Compound; Symmetry; System; Functional; Relative energy taking the Cm atomic ordering with 37% unlike-species pairs as zero [meV atom⁻¹]
ordered FrBr0.2Cl0.2I0.6; No. 1; Cm chemical order, 42% hetero-pairs; r²SCAN; -0.372